First-principles data

At the HSE06@PBE level, orthorhombic tridymite (silica) (C222$_1$) (-1.2% uniaxial strain along [100]) shows a calculated energy gap of 7.37 eV. As measured, unstrained SiO2 (amorphous, fused silica) has a band gap of 8.9 eV.

At the DFT-LDA level, SnBi$_2$P$_2$I$_2$ (R3m) shows an E$_{form}$ of -0.09 eV per atom.